Simulation summary

tetragonal NbWRu₆Si₄ [I4/mmm, tetragonal] by WC (remark: doubtful: it includes the strain energy of another functional's geometry) -> energy of mixing from WRu3Si2 and NbRu3Si2 in the P4/mmm structure -1.708 meV/atom